Calculated properties

Task: estimate the MACE-MPA-0 (machine-learned potential) result for hexagonal Sc2TiZn6 (P6/mmm).
Answer: E_f -0.30 eV per atom

Q: What does rev-vdW-DF2 give for orthorhombic PbPtS2Se2 (Imm2)?
A: The E_f is -0.27 eV per atom.

Task: estimate the r²SCAN result for orthorhombic NbSi (Pnma).
Answer: E_f -0.59 eV per atom

Task: estimate the LAK result for hexagonal RbAgTe (P63/mmc).
Answer: E_f -0.79 eV per atom

Task: estimate the LDA result for rhombohedral AuInSe2 (R-3m) (remark: doubtful: it includes the strain energy of another functional's geometry).
Answer: E_f -0.11 eV per atom

Task: estimate the mBEEF result for monoclinic BaS3 (barium trisulfide) (C2/m).
Answer: E_f -0.98 eV per atom

Task: estimate the HSE06 result for trigonal ScMoSnN (P-3m1).
Answer: E_f -0.67 eV per atom

Q: What does rVV10 give for Mg2MoWSe8 (C2)?
A: The E_f is -0.44 eV per atom.

Task: estimate the r2SCAN+rVV10 result for monoclinic Mg2Si2PAs3 (C2).
Answer: E_f -0.43 eV per atom

Q: What does PBEsol give for tetragonal CaLiAs (I4/mmm)?
A: The E_f is -0.91 eV per atom.

Task: estimate the vdW-DF3-opt2 result for In2Al2NP3 (C2).
Answer: E_f -0.45 eV per atom

Q: What does optPBE-vdW give for Mg2CdZnO4 (P-4m2)?
A: The E_f is -2.13 eV per atom.

Q: What does MS2 give for NaSrLaBr6 (P3) (remark: doubtful: it includes the strain energy of another functional's geometry)?
A: The E_f is -2.16 eV per atom.

Task: estimate the HSE06 result for orthorhombic Ti2Al2CN (Imm2).
Answer: E_f -0.60 eV per atom

Q: What does WC give for tetragonal Zr8CuRuRh2 (I4/mmm) (remark: doubtful: it includes the strain energy of another functional's geometry)?
A: The E_f is -0.42 eV per atom.

Q: What does PBEsol give for LaTiNi2Ge2 (P-3m1)?
A: The E_f is -0.79 eV per atom.

Task: estimate the r²SCAN result for CrAu5 (Cmmm).
Answer: E_f -0.06 eV per atom

Task: estimate the PET-OMAD-S (machine-learned potential) result for cubic BaMg3Se4 (Pm-3m).
Answer: E_f -1.18 eV per atom

Q: What does TM give for orthorhombic HfTi2IrAu2Al3 (Amm2)?
A: The E_f is -0.60 eV per atom.

Task: estimate the BEEF-vdW result for hexagonal ZrNb2AlC2 (P63/mmc).
Answer: E_f -0.69 eV per atom

Task: estimate the MACE-MPA-0 (machine-learned potential) result for hexagonal PtAuGa (P63/mmc).
Answer: E_f -0.23 eV per atom

Task: estimate the AM05 result for rhombohedral Hg5S2Se2Te (R3m) (remark: doubtful: it includes the strain energy of another functional's geometry).
Answer: E_f -0.16 eV per atom

Task: estimate the vdW-DF-cx result for orthorhombic MgCd2ZnTe4 (Pmm2).
Answer: E_f -0.40 eV per atom

Q: What does PBEsol give for monoclinic MgSiP2O8 (C2/m)?
A: The E_f is -2.51 eV per atom.